Crystal & System & Theory & Result \\
\hline
fourth transition state in the aqueous cleavage of the Si-O bond of Si(OH)2F-OSi(OH)3 (a cluster model of SiO2) by water (helped by H2SO4) & 3 further explicit waters, etchant at 1 mol/L, its parts already together, associative path; at this point: Si-O breaks & ωB97M-V/SMD//B3LYP-D4 & Wiberg bond index (WBI) for the Si-O bond to the departing group 0.22; IAO charge on the central Si atom 1.97 e; IAO charge on the leaving O -0.87 e \\
second intermediate in the aqueous cleavage of the Si-O bond of Si(OH)2F-OSi(OH)3 (a cluster model of SiO2) by HF2⁻ with NH4⁺ & 3 further explicit waters, etchant at 1 mol/L, its parts already together, associative path; at this point: adduct & ωB97M-V/SMD//B3LYP-D4 & Wiberg bond index (WBI) for the Si-O bond to the departing group 0.37; IAO charge on the central Si atom 1.98 e; IAO charge on the leaving O -0.88 e \\
first transition state in the aqueous cleavage of the Si-O bond of Si(OH)3-OSiH3 (a cluster model of SiO2) by HF with H3PO4 & 3 further explicit waters, etchant at 1 mol/L, its parts already together, associative path; at this point: Si-F forms & ωB97M-V/SMD//B3LYP-D4 & Wiberg bond index (WBI) for the Si-O bond to the departing group 0.66; IAO charge on the central Si atom 1.92 e; IAO charge on the leaving O -1.03 e; Wiberg bond order of the Si–F bond being formed 0.23 \\
TS3 (aqueous Si–O cleavage by NH$_{2}$O⁻, Si(OSiH$_{3}$)$_{2}$(OH)-OSiH$_{3}$ cluster model of SiO$_{2}$) & 3 further explicit waters, etchant at 1 mol/L, associative path; at this point: Si-O breaks and H transfer & ωB97M-V/SMD//B3LYP-D4 & Wiberg bond index (WBI) for the Si-O bond to the departing group 0.56; IAO charge on the central Si atom 1.78 e; IAO charge on the leaving O -1.02 e \\
Si(OSiH$_{3}$)$_{2}$F-OSiH$_{3}$(aq) & bond at the dash intact, prior to any attack & ωB97M-V/SMD//B3LYP-D4 & Wiberg bond index (WBI) for the Si-O bond to the departing group 0.75; IAO charge on the central Si atom 2.02 e; IAO charge on the leaving O -1.02 e; HOMO eigenvalue -11.240 eV; E$_{LUMO}$ (possibly a diffuse state) 0.705 eV \\
second transition state in the aqueous cleavage of the Si-O bond of Si(CH3)(OH)2-OSiH3 (a cluster model of a low-k organosilicate) by H3PO4 & 3 further explicit waters, etchant at 1 mol/L, associative path; at this point: Si-O breaks and H transfer & ωB97M-V/SMD//B3LYP-D4 & Wiberg bond index (WBI) for the Si-O bond to the departing group 0.39; IAO charge on the central Si atom 1.76 e; IAO charge on the leaving O -0.94 e \\
the fourth transition state in the aqueous cleavage of the Si-O bond of SiF3-OSiH3 (a cluster model of SiO2) by acid hydrolysis with H3O⁺ & 3 further explicit waters, etchant at 1 mol/L, associative path; at this point: Si-O breaks & ωB97M-V/SMD//B3LYP-D4 & Wiberg bond index (WBI) for the Si-O bond to the departing group 0.14; IAO charge on the central Si atom 2.10 e; IAO charge on the leaving O -0.88 e \\
third transition state in the aqueous cleavage of the Si-O bond of Si(OH)F2-OSiH3 (a cluster model of SiO2) by HF with H3O⁺ & 3 further explicit waters, etchant at 1 mol/L, its parts already together, associative path; at this point: Si-O breaks & ωB97M-V/SMD//B3LYP-D4 & Wiberg bond index (WBI) for the Si-O bond to the departing group 0.10; IAO charge on the central Si atom 2.10 e; IAO charge on the leaving O -0.89 e \\
TS2 for Si–O bond cleavage in Si(OSiH$_{3}$)$_{2}$(OH)-OSiH$_{3}$ (SiO$_{2}$ cluster model) by aqueous H$_{2}$PO$_{4}$⁻ & 3 further explicit waters, etchant at 1 mol/L, associative path; at this point: Si-O breaks and H transfer & ωB97M-V/SMD//B3LYP-D4 & Wiberg bond index (WBI) for the Si-O bond to the departing group 0.41; IAO charge on the central Si atom 1.86 e; IAO charge on the leaving O -0.91 e \\
first transition state in the aqueous cleavage of the Si-O bond of Si(OSiH3)2F-OSiH3 (a cluster model of SiO2) by HF with HCl & 3 further explicit waters, etchant at 1 mol/L, its parts already together, associative path; at this point: Si-F forms and H transfer & ωB97M-V/SMD//B3LYP-D4 & Wiberg bond index (WBI) for the Si-O bond to the departing group 0.75; IAO charge on the central Si atom 1.95 e; IAO charge on the leaving O -1.00 e; Wiberg bond order of the Si–F bond being formed 0.21 \\
the second intermediate in the aqueous cleavage of the Si-O bond of SiF3-OSi(NH2)3 (a cluster model of silicon oxynitride) by water & 3 further explicit waters, in pure water, associative path; at this point: adduct & ωB97M-V/SMD//B3LYP-D4 & Wiberg bond index (WBI) for the Si-O bond to the departing group 0.66; IAO charge on the central Si atom 2.00 e; IAO charge on the leaving O -1.01 e \\
the second transition state in the aqueous cleavage of the Si-O bond of SiF3-OAs(OH)2 (a cluster model of arsenic-doped oxide) by water (helped by H3PO4) & 3 further explicit waters, etchant at 1 mol/L, associative path; at this point: H transfer & ωB97M-V/SMD//B3LYP-D4 & Wiberg bond index (WBI) for the Si-O bond to the departing group 0.68; IAO charge on the central Si atom 2.00 e; IAO charge on the leaving O -0.93 e \\
the first intermediate in the aqueous cleavage of the Si-O bond of Si(OH)2F-OSiH3 (a cluster model of SiO2) by water (helped by NH4⁺) & 3 further explicit waters, etchant at 1 mol/L, associative path; at this point: adduct & ωB97M-V/SMD//B3LYP-D4 & Wiberg bond index (WBI) for the Si-O bond to the departing group 0.69; IAO charge on the central Si atom 1.93 e; IAO charge on the leaving O -1.02 e \\
first intermediate in the aqueous cleavage of the Si-O bond of Si(OH)3-OH by HF2⁻ & 3 further explicit waters, etchant at 1 mol/L, associative path; at this point: adduct & ωB97M-V/SMD//B3LYP-D4 & Wiberg bond index (WBI) for the Si-O bond to the departing group 0.54; IAO charge on the central Si atom 1.91 e; IAO charge on the leaving O -0.85 e; Wiberg bond index (WBI) for the new Si-F bond 0.47 \\
first transition state in the aqueous cleavage of the Si-O bond of Si(OSiH3)2(SiH3)-OSiH3 (a cluster model of silicon's native oxide) by acid hydrolysis with H3O⁺ & 3 further explicit waters, etchant at 1 mol/L, associative path; at this point: Si-O forms and H transfer & ωB97M-V/SMD//B3LYP-D4 & Wiberg bond index (WBI) for the Si-O bond to the departing group 0.44; IAO charge on the central Si atom 1.46 e; IAO charge on the leaving O -0.88 e; Wiberg bond order of the Si–O bond being formed 0.32 \\
third transition state in the aqueous cleavage of the Si-O bond of SiF3-OSi(NH2)3 (a cluster model of silicon oxynitride) by water (helped by H3PO4) & 3 further explicit waters, etchant at 1 mol/L, associative path; at this point: H transfer & ωB97M-V/SMD//B3LYP-D4 & Wiberg bond index (WBI) for the Si-O bond to the departing group 0.51; IAO charge on the central Si atom 1.95 e; IAO charge on the leaving O -1.00 e \\
the first transition state in the aqueous cleavage of the Si-O bond of SiH2(SiH3)-OH (a cluster model of silicon) by HF with H3O⁺ & 3 further explicit waters, etchant at 1 mol/L, its parts already together, associative path; at this point: Si-F forms and 2 H transfers & ωB97M-V/SMD//B3LYP-D4 & Wiberg bond index (WBI) for the Si-O bond to the departing group 0.53; IAO charge on the central Si atom 0.85 e; IAO charge on the leaving O -0.82 e; Wiberg bond order of the Si–F bond being formed 0.24 \\
first intermediate of Si–O bond scission in Si(OSiH$_{3}$)$_{3}$-OH (SiO$_{2}$ cluster model) by H$_{3}$PO$_{4}$ in water & 3 further explicit waters, etchant at 1 mol/L, associative path; at this point: adduct & ωB97M-V/SMD//B3LYP-D4 & Wiberg bond index (WBI) for the Si-O bond to the departing group 0.69; IAO charge on the central Si atom 1.86 e; IAO charge on the leaving O -0.86 e \\
the second transition state in the aqueous cleavage of the Si-O bond of Si(CH3)-O at a corner of the cage Si4O6, whose other corners bear H (a cluster model of a low-k organosilicate) by OH⁻ & 3 further explicit waters, etchant at 1 mol/L, associative path; at this point: Si-O breaks & ωB97M-V/SMD//B3LYP-D4 & Wiberg bond index (WBI) for the Si-O bond to the departing group 0.32; IAO charge on the central Si atom 1.74 e; IAO charge on the leaving O -1.05 e \\
the third transition state in the aqueous cleavage of the Si-O bond of SiF3-OSiH3 (a cluster model of SiO2) by OH⁻ & 3 further explicit waters, etchant at 1 mol/L, associative path; at this point: 2 H transfers & ωB97M-V/SMD//B3LYP-D4 & Wiberg bond index (WBI) for the Si-O bond to the departing group 0.43; IAO charge on the central Si atom 1.92 e; IAO charge on the leaving O -0.93 e \\
first intermediate in the aqueous cleavage of the Si-O bond of SiF3-OSi(OH)3 (a cluster model of SiO2) by NH2OH (by its O) & 3 further explicit waters, etchant at 1 mol/L, associative path; at this point: adduct & ωB97M-V/SMD//B3LYP-D4 & Wiberg bond index (WBI) for the Si-O bond to the departing group 0.69; IAO charge on the central Si atom 2.01 e; IAO charge on the leaving O -1.02 e \\
first transition state in the aqueous cleavage of the Si-O bond of Si(OH)-O at a corner of the cube Si8O12, whose other corners bear H (a cluster model of SiO2) by water & 3 further explicit waters, in pure water, associative path; at this point: Si-O forms & ωB97M-V/SMD//B3LYP-D4 & Wiberg bond index (WBI) for the Si-O bond to the departing group 0.70; IAO charge on the central Si atom 1.91 e; IAO charge on the leaving O -1.00 e; Wiberg bond order of the Si–O bond being formed 0.22 \\
3rd TS of Si-O scission in SiO$_{2}$ wet etching (etchant HF, water solvent, cluster model Si(OSiH$_{3}$)$_{3}$-OH) & 3 further explicit waters, etchant at 1 mol/L, associative path; at this point: Si-O breaks & ωB97M-V/SMD//B3LYP-D4 & Wiberg bond index (WBI) for the Si-O bond to the departing group 0.25; IAO charge on the central Si atom 1.94 e; IAO charge on the leaving O -0.72 e \\
intermediate in the aqueous cleavage of the Si-O bond of Si(OH)3-OH by HF with H3O⁺ & 3 further explicit waters, etchant at 1 mol/L, its parts already together, associative path; at this point: adduct & ωB97M-V/SMD//B3LYP-D4 & Wiberg bond index (WBI) for the Si-O bond to the departing group 0.41; IAO charge on the central Si atom 1.94 e; IAO charge on the leaving O -0.71 e; Wiberg bond index (WBI) for the new Si-F bond 0.52 \\